First-principles data

GeSb2S4, sheet, on the lattice of GeSb2Se4; r²SCAN (remark: doubtful); density of electronic states g(E) within roughly 0.2 eV on either side of the Fermi level 0.110 states/eV per atom
GeSe (P6_3/mmc, #194); rVV10; density of electronic states g(E) within roughly 0.2 eV on either side of the Fermi level 0.109 states/eV per atom; modulus of rigidity (Hill average) 29.88 GPa; Young's modulus (Voigt–Reuss–Hill average) 75.65 GPa; E − E(Pnma) 73.68 meV/atom; Voigt-Reuss-Hill Poisson ratio ν_VRH 0.266; longitudinal wave velocity of the polycrystalline aggregate 4.240 km/s
fluorite-type NiSi2, P = 8 GPa; GGA-PBE; density of electronic states g(E) within roughly 0.2 eV on either side of the Fermi level 0.291 states/eV per atom; mean carrier speed at the Fermi energy 6.511 10⁵ m/s
Ga2NP (R-3m); GGA-PBE; density of electronic states g(E) within roughly 0.2 eV on either side of the Fermi level 0.269 states/eV per atom; mean carrier speed at the Fermi energy 8.820 10⁵ m/s
ZrNbN2 (P-6m2, #187), +3% isotropic strain within the (0001) plane; GGA-PBE; density of electronic states g(E) within roughly 0.2 eV on either side of the Fermi level 0.500 states/eV per atom; mean carrier speed at the Fermi energy 3.964 10⁵ m/s; total energy per atom referenced to zero strain 36.27 meV/atom; average in-plane stress (σ_xx + σ_yy)/2 (tensile > 0) 15.72 GPa
cubic perovskite BaMoO3 (Pm-3m, #221), +1% isotropic strain within the (110) plane; r²SCAN; density of electronic states g(E) within roughly 0.2 eV on either side of the Fermi level 0.387 states/eV per atom; total energy per atom referenced to zero strain 2.281 meV/atom; average in-plane stress (σ_xx + σ_yy)/2 (tensile > 0) 3.074 GPa
HfMoSi2C4 (P3m1, #156), -1% isotropic strain within the (0001) plane; r²SCAN (remark: doubtful); density of electronic states g(E) within roughly 0.2 eV on either side of the Fermi level 0.238 states/eV per atom
SnSi2CGe2 (P3m1, #156); GGA-PBEsol; density of electronic states g(E) within roughly 0.2 eV on either side of the Fermi level 0.276 states/eV per atom